| Crystal | Space group | Case | Functional | Remark | Result |
|---|---|---|---|---|---|
| a-SiN:H ([H] = 20 at.%, cell composition Si44N62H26) | - | one CO molecule, bottleneck of one cell, ring atoms: 6 Si and 6 N, center to nearest atom of unperturbed glass: 0.84 Å, shortest contact: 1.89 Å for C–H | r2SCAN+rVV10 | not checked against measurements; the glass is a bond-switching model; for the intact gas, which may also react with the glass | activation energy for permeation, from the gas phase to the top of the easiest path through the glass 3.43 eV; diffusion activation energy ED (maximum along the most favourable pathway through the glass, measured from the most stable site) 3.84 eV; zero-point energy correction to the permeation barrier 0.07 eV |
| SiFI* decomposition to SiI* + F* on the Si termination of C49-TiSi2(021) in the a < c < b cell setting | - | - | r2SCAN+rVV10//rev-vdW-DF2 | the same calculation in rev-vdW-DF2 missed its lab check | barrier height from the adsorbed reactant to the transition state 0.92 eV |
| gas-phase dissociative electron attachment e⁻ + FeCpCl → FeCl⁻ + Cp | - | - | PBE0-D3(BJ)//ωB97X-D3(BJ) | not checked against measurements | thermochemical threshold Eth(0 K) 2.20 eV |
| amorphous 1:3:2 indium-gallium-zinc oxide | - | O atom (bonded to 2 In, 1 Ga and 1 Zn at 1.99 to 2.18 Å), pristine, quenched model 3 | HSE06 on r2SCAN geometries | such values missed their lab check; a learned potential made the glass | ¹⁷O quadrupole coupling constant (C_Q) -2.64 MHz |
| amorphous SiOCN (hydrogen content 11 at.%, cell composition Si40O40N18C10H14) | - | one Xe atom | rev-vdW-DF2 on r2SCAN+rVV10 geometries | not checked against measurements; the glass is a bond-switching model | dissolution energy at the most favourable site (referenced to the free gas, negative for binding, 5-cell median) -0.38 eV |
| abstraction reaction CoCl2 + CH3 → CoCl + CH3Cl in the gas phase | - | - | PBE0-D3(BJ)//ωB97X-D3(BJ) | the same calculation in ωB97M-V missed its lab check on activation energies; the saddle lies below the separated products; part of the path wasn't followed, so the barrier may be higher | transition-state enthalpy at 298 K (relative to the separated reactants, triplet path) 3.1 kJ/mol |
| amorphous HfO2 with 6.7 OH per 100 Å² of surface | - | reaction [C4H4N]* + HfCp(NMe2)3 → NMe2* + [C4H4N]Hf(C5H5)(NMe2)2 (HfCp(NMe2)3 = (cyclopentadienyl)tris(dimethylamido)hafnium) at a full inhibitor layer of pyrrole (bound by pyrrole + OH* → C4H4N* + H2O; 3.3 per nm²), surface cell area 1.19 nm², p = 10 Pa | transition-state theory on optB88-vdW//r2SCAN+rVV10 | not checked against measurements; one patch of a glass that a learned potential made; with estimated vibrations | EA (Arrhenius) for volatile product desorption at 250 °C 1.28 eV; 250 °C desorption rate constant of the gaseous product, as log10(k/s⁻¹) 8.8 |
| mono-F-terminated Si(111), one F per top-layer Si | - | etch step (*Si)2SiF2 + HF(g) → (*Si)SiF3 + *SiH (HF breaking the Si-Si back bond; once the site has reacted with 1 F2), periodic surface cell, 1.15 nm² in area | rev-vdW-DF2//r2SCAN+rVV10 | r2SCAN+rVV10 missed its lab check on barriers; an adsorbed atom starts beneath the surface; other bonds change too | reverse reaction barrier 2.13 eV |
| α-GaN | - | Li atom occupying a Ga lattice site paired with H in an interstitial position, M_tot = 2 μ_B at q = +1, M_tot = 1 μ_B at q = 0 | HISS | - | ΔQ (+1/0) 2.03 amu^½ Å; ΔR_max between charge states +1 and 0 0.15 Å |
| amorphous oxide of Ga and Zn in the atomic ratio 5:1 | - | Ga atom (bonded to 4 O; 3.06 Å from the defect) at interstitial H (charge +1; as a hydroxyl; nearest metals Ga at 2.4 Å, Zn at 2.4 Å, Ga at 2.6 Å, Ga at 3.1 Å and Ga at 3.2 Å) | r2SCAN meta-GGA | such values missed their lab check; a learned potential made the glass | gallium-71 quadrupolar coupling C_Q 22.2 MHz; quadrupole asymmetry parameter η 0.08 |
| 4H-SiC | P6_3mc | Y atom occupying a C lattice site, Wyckoff 2a site, 4-fold coordinated by Si, mean neighbour distance 1.89 Å | DD-RSH-CAM | - | closest yttrium–silicon distance, charge state +2 2.36 Å; Y displacement from the ideal lattice site, charge state +2 0.98 Å; closest yttrium–silicon distance, charge state +1 2.35 Å; Y displacement from the ideal lattice site, charge state +1 0.94 Å; closest yttrium–carbon distance, charge state -1 2.41 Å; Y displacement from the ideal lattice site, charge state -1 0.95 Å |
| ZrO2 in the tetragonal P42/nmc phase | - | on a (101) polar-phase template at -2% epitaxial strain, each phase in its own minimum-energy orientation | r2SCAN+rVV10 | - | cell volume normalised by the number of cation sites 32.99 Å3; σin-plane, mean (+ tensile, − compressive) -7.1 GPa |
| gas-phase dissociative electron attachment e⁻ + AcOnBu → nBu⁻ + OAc | - | parent molecule: butyl acetate | PBE0-D3(BJ)//ωB97X-D3(BJ) | not checked against measurements | thermochemical threshold Eth(0 K) 3.75 eV |
| HF* → F* + H* on F-precovered Mo(110) (7.1 F atoms/nm²) | - | slab area 1.12 × 10⁻¹⁴ cm² per cell | RPBE//rev-vdW-DF2 | the layer rearranges into a higher form than its reference, and a lower one may exist; an adsorbed state may be short-lived; the reactant is unbound in this method, so this means little | barrier height from the adsorbed reactant to the transition state 0.57 eV |
| alpha-quartz SiO2 | - | P atom occupying a Si lattice site paired with a Sn atom occupying a Si lattice site, net charge +1 e | r2SCAN meta-GGA | - | atoms-in-molecules (AIM) charge of one oxygen atom 3.1 Å from the defect's center -1.40 e; atoms-in-molecules (AIM) charge of one silicon atom 3.5 Å from the defect's center 3.24 e; atoms-in-molecules (AIM) charge of one silicon atom 3.6 Å from the defect's center 3.22 e; atoms-in-molecules (AIM) charge of one silicon atom 3.8 Å from the defect's center 3.23 e; atoms-in-molecules (AIM) charge of one silicon atom 4.0 Å from the defect's center 3.22 e; atoms-in-molecules (AIM) charge of one silicon atom 4.1 Å from the defect's center 3.23 e |
| HN(CH3)2 on clean Pd(111) | - | undissociated, 0.95 molecules/nm² | r2SCAN+rVV10 | - | surface deformation energy 0.03 eV; E(adsorbate in adsorbed geometry) − E(relaxed free adsorbate) 0.03 eV; interaction energy between the distorted adsorbate and distorted surface -1.52 eV; nonlocal vdW term of the adsorption energy -0.38 eV |
| pristine tungsten (100) surface | - | one impact of a neutral 25 eV He atom, incident along the normal, on a line that passes 1.65 Å from W at the top and 1.80 Å from W at the top, slab at 0 K, at the moment of the greatest force on the projectile | r2SCAN meta-GGA | not checked against measurements; one trajectory, not a mean | PE vs. resting slab + distant projectile 21.67 eV |
| amorphous 4:1:1 indium-gallium-zinc oxide | - | In atom (bonded to 5 O at 2.06 to 2.40 Å), pristine, quenched model 3 | LAK on r2SCAN geometries | such values missed their lab check, which had only other elements; a learned potential made the glass | C_Q (e²qQ/h) of ¹¹⁵In -268 MHz |
| gaseous TiMeCl | - | name: chloro(methyl)titanium | ωB97M-V//ωB97X-D3(BJ) | - | multiplicity of the most stable spin state 3 |
| ZB InP | - | Ru atom occupying an In lattice site, net charge +1 e | HSE06 hybrid DFT | from a small supercell, whose images affect the defect strongly | nearest-neighbor Ru–P distance (4 P atoms) 2.29 Å; force constant k of the Ru–P stretch (4 nearest P atoms) 8.4 eV/Å² |
| gas-phase dissociation ZrMeCl3⁺ → ZrMeCl2 + Cl⁺ | - | - | ωB97M-V//ωB97X-D3(BJ) | not checked against measurements | dissociation energy D_0 8.43 eV |
| breakup of the free negative ion RuI2(CO)3⁻ into RuI(CO)3⁻ and I fragments | - | - | ωB97M-V//ωB97X-D3(BJ) | not checked against measurements | dissociation energy D_0 2.10 eV |
| RhAl | Pm-3m | Ni atom occupying an Al lattice site | RPBE + defect scattering theory | not checked against measurements; may not be converged with the cell's size; it's magnetic in only some functionals | specific residual resistivity (dilute limit) 11.2 μΩ cm per at.% |
| electron-impact ion-pair formation from gas-phase Cr(CO)6 producing Cr(CO)5⁻ and CO⁺ | - | - | r2SCAN-D4//ωB97X-D3(BJ) | not checked against measurements | thermochemical threshold Eth(0 K) 13.35 eV |